Simulation summary

WC predicts that the (0001) surface of GaAlO3 (R-3) (13.4 Å film) has an ionization potential of 6.62 eV.
HSE06 predicts that the (001) surface of KH (Fm-3m) (16.8 Å film) has an ionization potential of 4.58 eV.